{"compound": "otherwise H-covered Si(110)", "system": "band of the bend of SiH bonded to three Si (2 modes per cell) at the reacting site after the step SiH4(g) → SiH3* + H* (at two bonded surface atoms (bare Si and bare Si)), 1.3 nm² cell", "method": "PBEsol", "remark": "not checked against measurements; the product may have lower forms", "infrared band strength per cell for out-of-plane polarisation [km/mol]": 0.9}
{"compound": "(101)-oriented alpha-cristobalite SiO₂ with 4.9 surface OCH₃ sites per nm²", "system": "band of the umbrella of CH3 bonded to O (mixed with the antisymmetric deformation of CH3 bonded to O; 8 modes per cell), lateral cell size 1.6 nm²", "method": "PBEsol", "remark": "not checked against measurements", "infrared band strength per cell for out-of-plane polarisation [km/mol]": 0.8}